Computed values

| crystal | symmetry | system | theory | remark | result |
|---|---|---|---|---|---|
| the product complex of the gas-phase abstraction WF6 + H → WF5 + HF | - | doublet | ωB97X-D3(BJ) | - | entropy at 298 K and 1 bar relative to the separated reactants -52.8 J/(mol K); total Hirshfeld charge on the first reactant's atoms -0.26 e; net spin population on the first reactant's atoms 1.00 |
| amorphous InGaO_x (In/Ga = 1/2) | - | O atom (bonded to 3 In and 1 Ga at 1.83 to 2.29 Å), pristine structure from quench run 2 | r2SCAN with semicore states | such values missed their lab check; a learned potential made the glass | quadrupole coupling C_Q of ¹⁷O -2.40 MHz |
| gas-phase reaction GaCl2(NEtMe) → GaCl2 + NEtMe | - | - | a collision-limit estimate on PBE0-D3(BJ) | not checked against measurements | log10 of an upper bound on the high-pressure rate constant in s⁻¹ (200 °C) -12.6; log10 of an upper bound on the high-pressure rate constant in s⁻¹ (300 °C) -7.0; log10 of an upper bound on the high-pressure rate constant in s⁻¹ (400 °C) -3.1 |
| α-cristobalite SiO2(101) with 4.9 single silanols per nm² | - | surface O atom (bonded to H and Si, and to Ti of the adsorbate; level with the adsorbate-free surface's top heavy atom) beside intact adsorbed TiI4, coverage 0.61 per nm² | PBEsol ΔSCF on r2SCAN+rVV10 geometries | its lab check passed, but had no case like this | core-level O 1s binding energy (from the vacuum level of the adsorbate-free surface, calibrated to one measured line) 538.71 eV; core-level O 1s binding-energy shift (relative to the substrate's own line) 0.77 eV |
| gas-phase dissociative ionization e⁻ + MoO(NMe2)2 → Mo(NMe2)2⁺ + O + 2 e⁻ | - | - | r2SCAN-D4//ωB97X-D3(BJ) | not checked against measurements | thermochemical threshold energy at 0 K 12.48 eV |
| a-InGaZnO₄ obtained at a quenching rate of 3 K ps⁻¹ | - | O atom (bonded to 2 In and 1 Ga; 3.67 Å from the defect) at interstitial H (charge +1; as a hydroxyl; nearest metals Zn at 2.6 Å, Ga at 2.6 Å, Zn at 2.7 Å, In at 2.8 Å and In at 3.2 Å) | r2SCAN meta-GGA | such values missed their lab check; a learned potential made the glass; includes a lasting rearrangement of the glass | quadrupole coupling C_Q of ¹⁷O 4.18 MHz; field-gradient asymmetry η 0.53 |
| an isolated pair of neutral Li and S atoms | - | lowest electronic state found, relative to the separate atoms | scalar-relativistic PBE0 | not checked against measurements | interaction energy (0.6 Å apart) 92.21 eV; interaction energy (0.7 Å apart) 55.96 eV; interaction energy (0.8 Å apart) 36.19 eV; interaction energy (0.9 Å apart) 24.64 eV; interaction energy (1 Å apart) 17.01 eV; interaction energy (1.1 Å apart) 11.32 eV |
| sapphire (alumina) | - | Rhᵢ defect, overall spin moment 1 μB when the defect charge is +2, 2 μB when it is +1 | r2SCAN meta-GGA | the carrier changes its orbital on the way; from an extrapolated curve; such barriers missed their lab check, and real ones can be far lower | classical capture barrier from the configuration-coordinate curves (hole capture at charge +1) 0.47 eV |
| amorphous multicomponent oxide with In, Ga and Zn cations in a mole ratio of 3:1:1 | - | In atom (bonded to 6 O; 2.87 Å from the defect) at interstitial H (charge +1; as a hydroxyl; nearest metals In at 2.6 Å, In at 2.6 Å, In at 2.8 Å, In at 2.9 Å and In at 3.1 Å) | r2SCAN meta-GGA | such values missed their lab check, which had only other elements; a learned potential made the glass | quadrupole coupling C_Q of ¹¹⁵In -286 MHz; field-gradient asymmetry η 0.47 |
| 2H-molybdenum diselenide | P6₃/mmc | Nᵢ defect | DD-RSH-CAM | - | distance from the N atom to its nearest neighbour, Se (charge +1) 1.82 Å; distance from the N atom to its nearest neighbour, Se (charge 0) 1.85 Å; distance from the N atom to its nearest neighbour, Se (charge -1) 1.85 Å |
| [Ru(NH₃)₄(H₂O)₂]²⁺ dissolved in water | - | six-coordinate octahedral, total spin 0 | ωB97M-V/SMD//B3LYP-D4 with no outer waters | - | intrinsic atomic orbital charge on Ru 0.77 e; mean intrinsic atomic orbital charge per ammonia ligand 0.24 e; mean intrinsic atomic orbital charge per water ligand 0.15 e; intrinsic atomic orbital charge on the most positive H 0.429 e |
| the gas-phase dissociative electron attachment e⁻ + SiMe2(NH2) → SiMe2 + NH2⁻ | - | - | PBE0-D3(BJ)//ωB97X-D3(BJ) | not checked against measurements | thermochemical threshold energy at 0 K 3.00 eV |
| amorphous In-Ga-Zn oxide (In:Ga:Zn = 5:1:6) | - | Zn atom (bonded to 4 O; to 5 O without the defect; 2.59 Å from the defect) at an O vacancy holding one H (charge +1; as H on metal; the missing O was bonded to 2 In and 2 Zn; nearest metals Zn at 2.2 Å, In at 2.2 Å, Zn at 2.6 Å, Zn at 2.6 Å and In at 2.7 Å) | HSE06 on r2SCAN geometries | such values missed their lab check; a learned potential made the glass | quadrupole coupling C_Q of ⁶⁷Zn 34.5 MHz |
| gaseous ethoxytrimethylsilane (SiMe3(OEt)) | - | C atom (bonded to 2 H, O and C), isolated molecule | r2SCAN+rVV10 | - | bond length C-H 1.10 Å; bond length C-O 1.42 Å; bond length C-C 1.51 Å |
| amorphous GaZnO_x (Ga/Zn = 2/1) | - | Ga atom (bonded to 4 O; 3.94 Å from the defect) at an O vacancy holding one H (charge +1; as H on metal; the missing O was bonded to 3 Ga; nearest metals Ga at 1.8 Å, Ga at 2.0 Å, Ga at 2.3 Å, Ga at 3.3 Å and Zn at 3.4 Å) | HSE06 on r2SCAN geometries | such values missed their lab check; a learned potential made the glass | quadrupole coupling C_Q of ⁷¹Ga 12.2 MHz |
| P at the coincidence interface of Rh(111) with N-terminated TiN(111) | - | one solute atom per 1.00 nm², matched at 16:13 surface cells, rotated by 13.9°, TiN strained by -0.4% and -0.4% | r2SCAN meta-GGA | this method missed its lab check; an idealized interface, with no sites tried inside the TiN; the host has moments that may be an artifact | Rice-Wang change in the work of separation per solute atom (negative if embrittling) (solute on the TiN fracture surface) -0.30 eV; change in the work of separation per area (solute on the TiN fracture surface) -0.05 J/m² |
| gas-phase dissociation AlMe2(NH3) → AlMe(NH3) + CH3 | - | - | CCSD(T)//ωB97X-D3(BJ) | not checked against measurements | bond dissociation energy at 0 K 2.27 eV |
| bare W(110) | - | ordered monolayer of the phosphonic acid C6H7O3P (R-PO(OH)2 → RPO3H* + ½ H2, R = phenyl), 3.54 molecules per nm², 1 per cell | rev-vdW-DF2 | this kind of calculation missed its lab check | monolayer thickness (from the uncoated surface's top atom to the molecules', not counting H) 6.9 Å |
| Hf-doped wurtzite AlN with Hf on 6.25% of cation sites and charge-compensating vacancies on 2.08% of cation sites | - | (0001)-oriented film at +1% biaxial strain, single Al₄₄Hf₃N₄₈ special quasirandom structure | r2SCAN+rVV10 | - | mean Born effective charge of Al (perpendicular to c) 2.56 e; mean Born effective charge of Al (along c) 2.72 e; mean Born effective charge of Hf (perpendicular to c) 3.46 e; mean Born effective charge of Hf (along c) 4.05 e; mean Born effective charge of N (perpendicular to c) -2.57 e; mean Born effective charge of N (along c) -2.75 e |
| zinc-blende indium phosphide | - | Niᵢ defect, neutral point defects, number density 1·10²⁰ cm⁻³ | r2SCAN + T-matrix and Boltzmann transport | this method missed its lab check | lattice thermal conductivity at 200 K 28.4 W/(m K); lattice thermal conductivity at 400 K 16.0 W/(m K); lattice thermal conductivity at 600 K 11.3 W/(m K) |
| gaseous VF | - | - | r2SCAN-D4//PBE0-D3(BJ) | - | energy of the broken-symmetry triplet relative to the quintet 81.8 kJ/mol |
| gaseous CoCl(CO)3 | - | name: tricarbonylchlorocobalt | B2GP-PLYP-D3(BJ)//ωB97X-D3(BJ) | a ground state's spin is unsure | electronic energy of the singlet relative to the triplet -0.07 eV |
| RuO(acac)* → Ru(acac)* + O* on the Ru(10-11) surface | - | acac: acetylacetonate | harmonic transition-state theory on r2SCAN+rVV10//rev-vdW-DF2 | the same calculation in rev-vdW-DF2 missed its lab check on barriers; close to its periodic image, so may depend on the cell's size | log10 of the backward rate constant in s⁻¹ (300 °C, per site at unit coverages) 7.7 |
| amorphous GaZnO_x (Ga/Zn = 5/1) | - | Ga atom (bonded to 4 O; 3.60 Å from the defect) at an O vacancy holding one H (charge -1; as H on metal; the missing O was bonded to 2 Ga and 1 Zn; nearest metals Ga at 1.2 Å, Ga at 1.8 Å, Zn at 2.5 Å, Ga at 3.3 Å and Ga at 3.3 Å) | r2SCAN meta-GGA | such values missed their lab check; a learned potential made the glass; metals trap two of the electrons, and in HSE06 such forms are almost never as stable as charge +1 | quadrupole coupling C_Q of ⁷¹Ga -14.2 MHz; field-gradient asymmetry η 0.29 |